compound & case & method & remark & result \\
\hline
gas-phase oxidative addition of CH$_3$CH$_2$I to Mo(C$_6$H$_6$)(CO)$_2$ to form Mo(C$_2$H$_5$)(C$_6$H$_6$)I(CO)$_2$ & - & PW6B95-D3(BJ)//ωB97X-D3(BJ) & the same calculation in ωB97M-V missed its lab check on transition metals' reaction enthalpies; the path may end in a higher isomer of the product & enthalpy of reaction at 298 K -142.6 kJ mol⁻¹ \\
HF + Hf(OH)$_3$(OHfF$_3$) → HfF$_4$ + Hf(OH)$_4$ (in water) & undissociated molecules at 1 mol/L in pure water, no explicit solvent & DLPNO-CCSD(T)/CBS//B3LYP-D4 plus ωB97M-V/SMD solvation & checked against only a few measurements; the continuum hydrates HF too weakly & G(products) − G(reactants) at 25 °C -25.4 kJ mol⁻¹ \\